Simulation summary

Crystal	Case	Method	Remark	Hf 4f core-level shift relative to the perfect crystal [eV]
baddeleyite-type HfO₂	Vac_O–Ca_Hf complex, charge -2, on the O site with 3 Hf at 2.04 to 2.14 Å, atom: Hf with 6 O at 2.06 to 2.40 Å, 1.9 Å from the defect	PBEsol ΔSCF on r²SCAN geometries	such values missed their lab check, which had only other elements; the frozen core may make Hf's shifts 10 to 20% too large	-0.87